DFT results

rhombohedral CaLaO6Zr2 in R32; MS-PBEl; energy of formation -3.20 eV/atom
Ga4B3As7 in R3m; DFT (PBEsol); energy of formation 0.01 eV/atom
MgGeP2 in I-42d; GAM; energy of formation -0.12 eV/atom
CuHg2ScTe4 in Cm; DFT (r2SCAN); energy of formation -0.47 eV/atom
monoclinic Se2Te2WZr in P2/m; rev-vdW-DF2; energy of formation -0.54 eV/atom
NaAgSe in Cmme; MACE-MPA-0 (machine-learned potential) (remark: doubtful: it relaxed to a cell whose proportions differ from the given one's by over 8%); energy of formation -0.61 eV/atom
tetragonal CGa2Ru2Y in P4/mmm; PET-OMat-S (machine-learned potential); energy of formation -0.41 eV/atom
trigonal Ba3O2S in P-3m1; DFT (r2SCAN); energy of formation -2.61 eV/atom
trigonal Ag2AuPd9 in P-3m1; r2SCAN+SOC; energy of formation -0.05 eV/atom
tetragonal CaSiSnZn2 in I-4m2; DFT (LDA); energy of formation -0.24 eV/atom
MgBeSn2P2As2 in P1; TPSS; energy of formation -0.27 eV/atom
rhombohedral CGaSc2 in R3m; RPA@r2SCAN; energy of formation -0.59 eV/atom
tetragonal In2Ni4PSbTi4 in I-4; DFT (r2SCAN); energy of formation -0.59 eV/atom
orthorhombic H2PtRb in Cmcm; DFT (PBEsol); energy of formation -0.30 eV/atom
rhombohedral CGe2Pb7 in R3m; hybrid DFT (HSE06); energy of formation 0.66 eV/atom
ilmenite-type CaO3Pb in R-3; hybrid DFT (HSE06); energy of formation -1.75 eV/atom
cubic C3PZr4 in Pm-3m; DFT (r2SCAN); energy of formation -0.98 eV/atom
monoclinic AuGaMg2Pt in C2/c; DFT (PBEsol); energy of formation -0.61 eV/atom
La3YAl8 in P3m1; r2SCAN+SOC; energy of formation -0.53 eV/atom
trigonal Al2C4Ti3W3 in P3m1; DFT (PBEsol); energy of formation -0.56 eV/atom
trigonal C4Si2Ti5W in P3m1; GAM (remark: doubtful: it includes the strain energy of another functional's geometry); energy of formation -0.36 eV/atom
tetragonal Ag2GaInSe4 in I-42m; PET-OMat-S (machine-learned potential); energy of formation -0.42 eV/atom
hexagonal FrLuTe2 in P63/mmc; DFT (PBEsol); energy of formation -1.27 eV/atom
orthorhombic As3SSc4 in Cmmm; hybrid DFT (HSE06) (remark: doubtful: it includes the strain energy of another functional's geometry); energy of formation -1.74 eV/atom
rhombohedral BaO6S2Sr in R-3; DFT (PBEsol); energy of formation -2.19 eV/atom
Sr2CN2F2 in P-3m1; DFT (LDA) (remark: doubtful: it includes the strain energy of another functional's geometry); energy of formation -2.35 eV/atom
trigonal S5SeSn2Zr in P3m1; rVV10; energy of formation -0.86 eV/atom
tetragonal MgSn3 in I4/mmm; hybrid DFT (HSE06); energy of formation 0.05 eV/atom
rhombohedral IrNb2Ti3 in R-3m; hybrid DFT (HSE06); energy of formation -0.42 eV/atom
monoclinic Cd3MgSeTe3 in Pm; optB88-vdW (remark: doubtful: it includes the strain energy of another functional's geometry); energy of formation -0.58 eV/atom
monoclinic Ra2S2SeSr in C2/c; DFT (r2SCAN); energy of formation -2.29 eV/atom
monoclinic GaGe2O7Sc in C2; DFT (LDA) (remark: doubtful: it includes the strain energy of another functional's geometry); energy of formation -2.42 eV/atom